First-principles data

Q: What does v2-sregTM give for an In substitutional on Sn (In<sub>Sn</sub>) in Sc<sub>3</sub>Ir<sub>2</sub>NiSn<sub>3</sub> (P-62m) (11.1% In-doped)?
A: The density of states within about 0.4 eV of the Fermi level is 0.389 states/eV per atom.

Q: What does DFT-LDA give for the (100) surface of Ag3In (Pmmn) (7.1 Å film) (remark: doubtful: it includes the strain energy of another functional's geometry)?
A: The surface energy is 1.07 J/m2.

Task: estimate the DFT (PBEsol) result for a neutral Mg vacancy defect (v<sub>Mg</sub>) (site 5 of 5) in Mg<sub>14</sub>InBi (P4/mmm) (32-atom supercell).
Answer: density of states within about 0.4 eV of the Fermi level 0.416 states/eV per atom

Task: estimate the r2SCAN+SOC result for a Ti substitutional on Nb (Ti<sub>Nb</sub>) in Nb<sub>4</sub>O<sub>5</sub> (P4<sub>2</sub>/nmc) (1/16 substitution).
Answer: density of states within about 0.4 eV of the Fermi level 0.322 states/eV per atom

Q: What does r2SCAN+rVV10 give for an Ag substitutional on Pd (Ag<sub>Pd</sub>) in HfPdCu (P4/nmm) (1/8 substitution)?
A: The substitution energy is 1.35 eV.

Q: What does DFT (PBEsol) give for a (0001)-oriented Ca<sub>2</sub>Mg<sub>4</sub>Zn surface (R-3m) (7.4 Å thick)?
A: The surface energy is 0.70 J/m2.

Q: What does GAM give for InAlGa2P3Sb (Pm)?
A: The hole mass (harmonic mean over directions) is 0.160 m_e, the shear modulus (Hill average) is 40.42 GPa, the Young's modulus (Hill average) is 99.40 GPa, the highest zone-centre vibration of the computed cell is 359.2 cm⁻¹, the energy of mixing from InGa3P3Sb and InAl3P3Sb in the Pm structure is -5.986 meV/atom and the Poisson's ratio (Hill average) is 0.230.

Task: estimate the hybrid DFT (HSE06) result for Sc<sub>4</sub>Co (I4/m).
Answer: density of states within about 0.2 eV of the Fermi level 0.669 states/eV per atom